* TiIr (P4/mmm), +0.8% uniaxial strain along [110]: SevenNet-0 (machine-learned potential) ΔE vs. the undeformed cell 0.347 meV per atom, σ_uniaxial (tensile > 0) 0.887 GPa
* trigonal Bi2Sb4SeTe8 (#156), +2.25% shear deformation between [1-100] and [11-20]: rev-vdW-DF2 ΔE vs. the undeformed cell 1.394 meV per atom, shearing stress (τ) 0.604 GPa
* wurtzite AsIn, uniaxially strained by +3% along [0001]: optB88-vdW ΔE vs. the undeformed cell 6.878 meV per atom, σ_uniaxial (tensile > 0) 2.509 GPa
* monoclinic KLiO2Zn (#12), uniaxial ε_[001] = +3.6%, ε⊥ = 0: r2SCAN ΔE vs. the undeformed cell 5.689 meV per atom, σ_uniaxial (tensile > 0) 4.136 GPa
* monoclinic ordered Hf0.5Zr0.25Ti0.25Se2 (#3), +1.6% equibiaxial strain in (100), other strain components zero: rev-vdW-DF2 ΔE vs. the undeformed cell 4.598 meV per atom, average in-plane normal stress (+ tensile, − compressive) 2.021 GPa
* hexagonal AuNi3Sn2 (#194), (0001) in-plane biaxial strain of +1.5%: MACE-MPA-0 (machine-learned potential) ΔE vs. the undeformed cell 5.429 meV per atom, average in-plane normal stress (+ tensile, − compressive) 3.288 GPa
* orthorhombic Co2FeMn3Ni6 (#25), +2% equibiaxial strain in (001), other strain components zero: MEAM (force field) ΔE vs. the undeformed cell 11.05 meV per atom, average in-plane normal stress (+ tensile, − compressive) 7.399 GPa
* rhombohedral Cd2Te7Zn5 (#160), (0001) in-plane biaxial strain of -0.5%: PBEsol ΔE vs. the undeformed cell 0.509 meV per atom, average in-plane normal stress (+ tensile, − compressive) -0.455 GPa
* hexagonal Ag3Al2Sr (#191), uniaxially strained by -3% along [0001]: AM05 (remark: doubtful) ΔE vs. the undeformed cell 5.097 meV per atom
* monoclinic S4Sn3Te4Ti (#5), +1.5% equibiaxial strain in (100), other strain components zero: PET-MAD-S 1.6 (machine-learned potential) ΔE vs. the undeformed cell 3.050 meV per atom, average in-plane normal stress (+ tensile, − compressive) 1.099 GPa
* orthorhombic Cu2TaW3 (#65), uniaxially strained by +1.5% along [010]: EAM (force field) (remark: doubtful: it relaxed to a cell whose proportions differ from the given one's by over 8%) ΔE vs. the undeformed cell 2.755 meV per atom, σ_uniaxial (tensile > 0) 3.825 GPa
* Zn3P2O8 (P-1), -0.75% uniaxial strain along [010]: MACE-MPA-0 (machine-learned potential) ΔE vs. the undeformed cell 0.156 meV per atom, σ_uniaxial (tensile > 0) -0.564 GPa
* zinc-blende HgSe (F-43m), +1.5% shear strain between [001] and [110]: mBEEF ΔE vs. the undeformed cell 0.478 meV per atom, shearing stress (τ) 0.356 GPa
* orthorhombic Ge3SeTe2 (#59), uniaxially strained by -2.4% along [100]: BEEF-vdW ΔE vs. the undeformed cell 3.514 meV per atom, σ_uniaxial (tensile > 0) -1.645 GPa
* zinc-blende CoN, (110) in-plane biaxial strain of +2%: CHGNet 0.3.0 (machine-learned potential) ΔE vs. the undeformed cell -0.067 meV per atom, average in-plane normal stress (+ tensile, − compressive) 0.514 GPa
* A15 SiV3 (#223), +2.25% shear deformation between [110] and [001]: MACE-MPA-0 (machine-learned potential) ΔE vs. the undeformed cell 1.491 meV per atom, shearing stress (τ) 1.675 GPa